the gas-phase reaction HfF4(thf) → HfF4 + THF (thf: tetrahydrofuran) was studied in a collision-limit estimate on r2SCAN-D4//PBE0-D3(BJ) (remark: not checked against measurements), where its upper-limit estimate of log10(k∞ / s⁻¹) at T = 200 °C equals 6.8, its upper-limit estimate of log10(k∞ / s⁻¹) at T = 300 °C equals 8.6 and its upper-limit estimate of log10(k∞ / s⁻¹) at T = 400 °C equals 9.9.
the gas-phase reaction ZrEt(NMe2)3 → ZrEt(NMe2)2 + NMe2 was studied in a collision-limit estimate on ωB97M(2)//PBE0-D3(BJ) (remark: not checked against measurements), where its upper-limit estimate of log10(k∞ / s⁻¹) at T = 200 °C equals -22.6, its upper-limit estimate of log10(k∞ / s⁻¹) at T = 300 °C equals -15.2 and its upper-limit estimate of log10(k∞ / s⁻¹) at T = 400 °C equals -10.0.
Within a collision-limit estimate on CCSD(T)//PBE0-D3(BJ), the gas-phase reaction GaMe2 → GaMe + Me (remark: not checked against measurements) is found to have an upper-limit estimate of log10(k∞ / s⁻¹) at T = 200 °C of 2.4, an upper-limit estimate of log10(k∞ / s⁻¹) at T = 300 °C of 5.0 and an upper-limit estimate of log10(k∞ / s⁻¹) at T = 400 °C of 6.7.
the gas-phase reaction V(NtBu)(OtBu)3 → V(NtBu)(OtBu)2 + OtBu was studied in a collision-limit estimate on ωB97M(2)//PBE0-D3(BJ) (remark: not checked against measurements), where its upper-limit estimate of log10(k∞ / s⁻¹) at T = 200 °C equals -21.3, its upper-limit estimate of log10(k∞ / s⁻¹) at T = 300 °C equals -13.8 and its upper-limit estimate of log10(k∞ / s⁻¹) at T = 400 °C equals -8.6.
the gas-phase reaction Ni(CO)3(NH3) → Ni(CO)2(NH3) + CO was studied in a collision-limit estimate on CCSD(T)//PBE0-D3(BJ) (remark: not checked against measurements; the program warned about an electronic state), where its upper-limit estimate of log10(k∞ / s⁻¹) at T = 200 °C equals 5.2, its upper-limit estimate of log10(k∞ / s⁻¹) at T = 300 °C equals 7.5 and its upper-limit estimate of log10(k∞ / s⁻¹) at T = 400 °C equals 9.1.
the gas-phase reaction SiH2(SMe2) → SiH2 + Me2S was studied in a collision-limit estimate on CCSD(T)//PBE0-D3(BJ) (remark: not checked against measurements), where its upper-limit estimate of log10(k∞ / s⁻¹) at T = 200 °C equals 5.5, its upper-limit estimate of log10(k∞ / s⁻¹) at T = 300 °C equals 7.5 and its upper-limit estimate of log10(k∞ / s⁻¹) at T = 400 °C equals 8.9.
Within a collision-limit estimate on ωB97M(2)//PBE0-D3(BJ), the gas-phase reaction InI2 → InI + I (remark: not checked against measurements) is found to have an upper-limit estimate of log10(k∞ / s⁻¹) at T = 200 °C of 4.5, an upper-limit estimate of log10(k∞ / s⁻¹) at T = 300 °C of 6.3 and an upper-limit estimate of log10(k∞ / s⁻¹) at T = 400 °C of 7.6.
the gas-phase reaction ZnMe(SiMe3) → ZnMe + SiMe3 was studied in a collision-limit estimate on ωB97M(2)//PBE0-D3(BJ) (remark: not checked against measurements), where its upper-limit estimate of log10(k∞ / s⁻¹) at T = 200 °C equals -13.5, its upper-limit estimate of log10(k∞ / s⁻¹) at T = 300 °C equals -8.0 and its upper-limit estimate of log10(k∞ / s⁻¹) at T = 400 °C equals -4.1.
Within a collision-limit estimate on PBE0-D3(BJ), the gas-phase reaction [Ca(NEt2)2]2 → 2 Ca(NEt2)2 (remark: not checked against measurements) is found to have an upper-limit estimate of log10(k∞ / s⁻¹) at T = 200 °C of -3.7, an upper-limit estimate of log10(k∞ / s⁻¹) at T = 300 °C of 0.6 and an upper-limit estimate of log10(k∞ / s⁻¹) at T = 400 °C of 3.6.
Within a collision-limit estimate on ωB97M-V//PBE0-D3(BJ), the gas-phase reaction SeI → Se + I (remark: not checked against measurements; spin-orbit coupling is treated only roughly) is found to have an upper-limit estimate of log10(k∞ / s⁻¹) at T = 200 °C of -4.9, an upper-limit estimate of log10(k∞ / s⁻¹) at T = 300 °C of -1.5 and an upper-limit estimate of log10(k∞ / s⁻¹) at T = 400 °C of 0.9.
the gas-phase reaction InI → In + I was studied in a collision-limit estimate on CCSD(T)//PBE0-D3(BJ) (remark: not checked against measurements; spin-orbit coupling is treated only roughly), where its upper-limit estimate of log10(k∞ / s⁻¹) at T = 200 °C equals -19.5, its upper-limit estimate of log10(k∞ / s⁻¹) at T = 300 °C equals -13.7 and its upper-limit estimate of log10(k∞ / s⁻¹) at T = 400 °C equals -9.5.
Within a collision-limit estimate on r2SCAN-D4//PBE0-D3(BJ), the gas-phase reaction B(NMe2)(OiPr)2 → B(OiPr)2 + NMe2 (remark: not checked against measurements) is found to have an upper-limit estimate of log10(k∞ / s⁻¹) at T = 200 °C of -27.3, an upper-limit estimate of log10(k∞ / s⁻¹) at T = 300 °C of -18.9 and an upper-limit estimate of log10(k∞ / s⁻¹) at T = 400 °C of -13.1.
the gas-phase reaction ZnCl(NEtMe) → Zn(NEtMe) + Cl was studied in a collision-limit estimate on PBE0-D3(BJ) (remark: not checked against measurements), where its upper-limit estimate of log10(k∞ / s⁻¹) at T = 200 °C equals -31.9, its upper-limit estimate of log10(k∞ / s⁻¹) at T = 300 °C equals -23.3 and its upper-limit estimate of log10(k∞ / s⁻¹) at T = 400 °C equals -17.3.
Within a collision-limit estimate on ωB97M(2)//PBE0-D3(BJ), the gas-phase reaction SiF3 → SiF2 + F (remark: not checked against measurements) is found to have an upper-limit estimate of log10(k∞ / s⁻¹) at T = 200 °C of -29.8, an upper-limit estimate of log10(k∞ / s⁻¹) at T = 300 °C of -21.7 and an upper-limit estimate of log10(k∞ / s⁻¹) at T = 400 °C of -16.0.
the gas-phase reaction Ag(NEt2) → Ag + NEt2 was studied in a collision-limit estimate on ωB97M-V//PBE0-D3(BJ) (remark: not checked against measurements), where its upper-limit estimate of log10(k∞ / s⁻¹) at T = 200 °C equals 2.3, its upper-limit estimate of log10(k∞ / s⁻¹) at T = 300 °C equals 4.7 and its upper-limit estimate of log10(k∞ / s⁻¹) at T = 400 °C equals 6.4.
the gas-phase reaction AlMeCl2 → AlCl2 + Me was studied in a collision-limit estimate on ωB97M-V//PBE0-D3(BJ) (remark: not checked against measurements), where its upper-limit estimate of log10(k∞ / s⁻¹) at T = 200 °C equals -21.6, its upper-limit estimate of log10(k∞ / s⁻¹) at T = 300 °C equals -14.7 and its upper-limit estimate of log10(k∞ / s⁻¹) at T = 400 °C equals -9.9.